| compound | symmetry | case | theory | remark | result |
|---|---|---|---|---|---|
| PtBi2 intermetallic | P-3m1 | substitutional Sb on the Bi site, 8.33% Sb | OFR2 | - | density of states within about 0.4 eV of the Fermi level 0.561 states/eV per atom |
| SrZrPdTe3 | P21/m | (010) surface, 4.1 Å film | DFT-HSE06 | - | calculated smallest direct gap 1.478 eV |
| Sr2Ag4SnGe3 (strontium silver tin germanide) | C222 | - | v2-sregTM | - | density of states within about 0.4 eV of the Fermi level 0.423 states/eV per atom |
| FeCa2O3Br | P4/nmm | two-dimensional crystal, 2 layers | r2SCAN+D3(BJ) | not the ground state | cleavage energy 0.32 J/m² |